Simulation summary

- InGa2P3 (indium gallium phosphide) [Cm], Ge incorporated on the P sublattice (next to 3 Ga and 1 In), in-plane biaxial strain of -3.6%, (11-20) orientation (pseudocubic {110}), 1-in-12 substitution: DFT (r2SCAN) substitution energy 1.69 eV
- Sn2GeSiO8 [Cmmm], Al substituting for Sn, 1 in 4: SevenNet-l3i5 (machine-learned potential) substitution energy -2.60 eV
- B11 TiAg [P4/nmm], Pd substituting for Ag, 1 in 16: PET-OMat-S (machine-learned potential) substitution energy -0.79 eV
- Ba2LaCu3O6 [P4/mmm], Rb substituting for Ba, 1 in 4: PET-OMat-S (machine-learned potential) substitution energy 3.32 eV
- Ag-Cu-In compound AgCuIn4 [I422], Mg incorporated on the Ag sublattice, 1 of 4 replaced: DFT-PBE substitution energy 0.08 eV
- antifluorite Mg2Si, Al incorporated on the Mg sublattice, 1 of 32 replaced: r2SCAN+rVV10 (remark: doubtful) substitution energy 0.88 eV
- Zn6S5Se [P3m1], P incorporated on the S sublattice (site 3 of 5), 1 of 20 replaced: vdW-DF-cx (remark: doubtful: it includes the strain energy of another functional's geometry) substitution energy 2.46 eV
- NaSnSb [P63mc], Se substituting for Sb, 1 in 8: LAK (remark: doubtful: it includes the strain energy of another functional's geometry) substitution energy -0.38 eV